HSE06 gives MoBO3 in R-3c, No. 167 a computed direct gap E_g^dir of 3.29 eV, a computed band gap with SOC of 3.07 eV and a mass per unit volume of 5.16 g/cm³.